Computed values

At the LC-ωPBE-D3(BJ)/SMD//B3LYP-D4 level, the aqueous cleavage of the Si-C bond of SiF3-C(SiH3)3 (a cluster model of SiC or SiCO) by F⁻ (3 further explicit waters, etchant at 1 mol/L, associative path) (remark: this method missed its lab check; the change with temperature is unreliable; rough, as its top isn't a saddle) shows a log₁₀(k_TST/s⁻¹) per bond (80 °C, [etchant] = 1 M) of -3.0.
According to r²SCAN, C incorporated on the N sublattice complexed with N on the O site (C(N)–N(O)) in sinoite (N2OSi2) (ground-state structure at each charge state q) (remark: not checked against measurements) has a transition level ε(+1/0) measured from the VBM of 0.24 eV, a pressure dependence of the (+1/0) level above EV, d(ET − EV)/dP of 26 meV/GPa and a pressure coefficient of the (+1/0) transition level relative to the conduction band, as depth below the CBM of 41 meV/GPa.
According to LDA, baddeleyite-type (P21/c) ZrO2 with Mg substituting 3.12% of the cations, dopant-compensating vacancies on 1.56% of the O sites and additional uncompensated vacancies on 1.56% of the O sites (zero external stress, random alloy modelled by one Zr31MgO62 SQS) (remark: not checked against measurements) has a ΔE relative to the polar Pca2_1 phase of -31.0 meV per formula unit.
At the RPBE//rev-vdW-DF2 level, an adlayer of dmap on Al/Cu-terminated θ-CuAl2(101) (1.88 nm² cell, dmap: 1-dimethylamino-2-propoxide) (remark: not checked against measurements; the surface itself rearranges; a forced packing, past saturation) shows an average formation energy per adsorbate at a coverage of 4.8 nm⁻², relative to gas-phase CH4, H2O, NH3 and H2 of 6.34 eV.
According to PBEsol, Ni diffusion in bulk hcp Ru (remark: the same calculation in r2SCAN missed its lab check) has an Ea (diffusion, incl. any defect formation) of 5.11 eV.
At the LAK on r2SCAN geometries level, an O atom (neighbours Ga at 1.93 Å (which has 4 O), Ga at 1.93 Å (4 O), Zn at 1.99 Å (4 O), Zn at 2.20 Å (4 O); 2.36 Å from the defect) at an O vacancy (charge +2; the missing O was bonded to 1 In, 2 Ga and 1 Zn; nearest metals In at 2.2 Å, Ga at 2.3 Å, Ga at 2.3 Å, Zn at 2.4 Å and Ga at 3.2 Å) in amorphous In-Ga-Zn oxide (In:Ga:Zn = 1:2:1) (remark: such values missed their lab check; a learned potential made the glass; includes a lasting rearrangement of the glass; the sign means little, as η is near 1) shows an oxygen-17 quadrupolar coupling C_Q of 1.94 MHz and a quadrupole asymmetry parameter η of 0.97.
According to ωB97M-V/SMD//B3LYP-D4, the intermediate in the aqueous cleavage of the Ge-Ge bond of GeH-Ge at a corner of a ten-atom cage cut from germanium and capped with H, as on a (111) face (a cluster model of germanium) by HF (3 further explicit waters, etchant at 1 mol/L, dissociative path; at this point: with the bond broken and nothing in its place) has a WBI(Ge–Ge_leaving) of 0.18, an intrinsic atomic orbital (IAO) charge on the Ge center of 0.35 e and an IAO charge on the leaving Ge of 0.49 e.
At the r2SCAN+rVV10 level, SrHfO3 (perovskite, 8 f.u.) with Bi-for-Sr substitution (×2) and Sr vacancy (×1) (most stable configuration found, stress-free, Pm symmetry, pseudocubic setting (a ≤ b ≤ c)) (remark: not checked against measurements) shows a lattice constant a of 4.063 Å, a lattice parameter b of 4.064 Å, a lattice constant c of 4.082 Å, a V_cell/Z of 67.40 Å^3, an average bond angle at anions shared by neighboring octahedra of 155.9 degrees and a max. cell-angle deviation from 90° of 0.2 degrees.
At the harmonic transition-state theory on r2SCAN+rVV10//rev-vdW-DF2 level, the ScSi(010) surface reaction cyclo[C(CH3)(SiI2)CHCHCHCH](ad) → cyclo[C(CH3)(SiI)CHCHCHCH](ad) + I(ad) (Sc/Si-terminated, axis convention c < a < b) (remark: the same calculation in rev-vdW-DF2 missed its lab check on barriers; further bonds break past the saddle) shows a log10(k_rev/s⁻¹) at 300 °C, per site at unit coverages of 3.8.
According to B3LYP-D4/C-PCM, solution-phase oxidation of the Ge-Ge linkage of Ge(GeH3)2(OH)-GeH3 (a molecular cluster representing germanium) by H2O2 together with HCl in water (microsolvated by 3 additional waters, 1 M etchant with its components preassociated, oxidation in a single step) (remark: this method missed its lab check; ωB97M-V's barriers for Ge and SiGe are far above those from measured etch rates) has a Gibbs free energy at 25 °C of the upper point relative to the lower point (points taken from the ωB97M-V barrier) of 118.9 kJ/mol.
At the HSE06 on r2SCAN geometries level, an O atom (bonded to 2 Ga and 1 Zn; 3.04 Å from the defect) at an O vacancy (charge 0; the missing O was bonded to 1 Ga and 2 Zn; nearest metals Ga at 1.5 Å, Zn at 1.6 Å, Zn at 1.8 Å, Zn at 2.9 Å and Zn at 3.8 Å) in a-GaZnO (Ga:Zn = 1:1) (remark: such values missed their lab check; a learned potential made the glass) shows an oxygen-17 quadrupolar coupling C_Q of 5.04 MHz.
According to DD-PBE0 on HSE06 geometries, Cu incorporated on the Hf sublattice (Cu(Hf)) in zircon-type HfO4Si (charge -1, spin 1, about C2v symmetry, nucleus: Cu with 6 O at 1.99 to 2.18 Å, part of the defect and with the most spin) (remark: transition-metal guests' couplings missed their lab check; much of the isotropic part may be the PAW potential's error; the orbital term is left out, and may be large) has a Fermi contact contribution to the ⁶³Cu hyperfine coupling of -265 MHz.
At the r2SCAN+rVV10 + harmonic transition-state theory on rescaled r2SCAN geometries and vibrations level, diffusion of interstitial F in B2Hf in No. 191 (transport along [001], the axis of lowest mobility) (remark: not checked against measurements; most of the impurity would be trapped at vacancies, so a measured diffusivity would be lower) shows a log10 of the diffusion coefficient in m²/s at 100 °C of -34.4, a log10 of the diffusion coefficient in m²/s at 400 °C of -21.4, a log10 of the diffusion coefficient in m²/s at 800 °C of -15.4, an activation energy for diffusion from the Arrhenius slope at 400 °C of 2.16 eV and a log10 of the diffusion pre-exponential factor D0 (m²/s) at 400 °C of -5.3.
At the LAK on r2SCAN geometries level, an O atom (neighbours In at 2.16 Å (which has 5 O), In at 2.18 Å (5 O), In at 2.24 Å (5 O), In at 2.44 Å (6 O); 2.33 Å from the defect) at an O vacancy holding one H (charge +1; as H on metal; the missing O was bonded to 2 In and 1 Ga; nearest metals Ga at 1.9 Å, In at 2.3 Å, In at 2.6 Å, In at 3.2 Å and In at 3.4 Å) in a-InGaO (In:Ga = 2:1) (remark: such values missed their lab check; a learned potential made the glass) shows an oxygen-17 quadrupolar coupling C_Q of 2.42 MHz and a quadrupole asymmetry parameter η of 0.49.
According to r²SCAN, a Zn atom (bonded to 4 O; 2.34 Å from the defect) at interstitial H (charge +1; as a hydroxyl; nearest metals Ga at 2.3 Å, Zn at 2.3 Å, Ga at 2.7 Å, Ga at 3.0 Å and Ga at 3.6 Å) in amorphous Ga-Zn oxide (Ga:Zn = 5:1) (remark: such values missed their lab check; a learned potential made the glass) has a C_Q (e²qQ/h) of ⁶⁷Zn of -16.2 MHz and a quadrupole asymmetry parameter η of 0.17.
According to r2SCAN+rVV10, one triplet O2 molecule in a-Sc2O3 (at one supercell's bottleneck, with a closest O–O contact of 2.02 Å and its centre 1.96 Å from the nearest atom of the empty host) (remark: not checked against measurements; a learned potential made the glass; bonds of the glass change; the search can miss sites where the gas takes an electron or reacts; for the intact gas, which may also react with the glass; the gas is partly an ion, which semilocal DFT favours; some of the gas's spin passes to the glass; a lower path may be missing) has an overall permeation barrier along the optimal minimum-energy path (MEP) through the glass, referenced to the isolated gas species of 4.14 eV, a migration energy Em (deepest site to the peak of the lowest-barrier path across the glass) of 2.82 eV and a ΔE_ZPE for the barrier to permeation of 0.06 eV.